Computed values

* RhPtCu₂ (P4/mmm), Ga_Pt, on 1 of 8 sublattice sites: WC mean density of states in a window of roughly ±0.4 eV centred on E_F 1.255 states/eV per atom
* MoTaNbAlC₃ (Pm): r2SCAN meta-GGA mean density of states in a window of roughly ±0.4 eV centred on E_F 0.354 states/eV per atom, mixing energy relative to MoNb₂AlC₃ and MoTa₂AlC₃ in the R3m structure -0.850 meV per atom